When wurtzite CdS [P63mc] is calculated with DFT-LDA (remark: doubtful: it includes the strain energy of another functional's geometry), the energy relative to the zinc blende structure is 0.06 meV/atom.
We ran GGA-PBEsol on wurtzite BP [No. 186] and found that its energy relative to the zinc blende structure is 9.62 meV/atom.
When 2H-ZnSe is calculated with WC (remark: doubtful: it includes the strain energy of another functional's geometry), the energy relative to the zinc blende structure is 4.50 meV/atom.
We ran PET-OMat-S (machine-learned potential) on 6H-SiC [P63mc] (started as P63mc (form 2)) and found that its energy relative to the zinc blende structure is 3.92 meV/atom.
When wurtzite CdTe [P63mc] is calculated with RPBE, the energy relative to the zinc blende structure is 4.26 meV/atom.
When rock-salt ZnS [Fm-3m] is calculated with LDA (VWN) (remark: doubtful: it includes the strain energy of another functional's geometry), the energy relative to the zinc blende structure is 273.0 meV/atom.
We ran LAK on wurtzite HgS (remark: doubtful: it includes the strain energy of another functional's geometry) and found that its energy relative to the zinc blende structure is 2.50 meV/atom.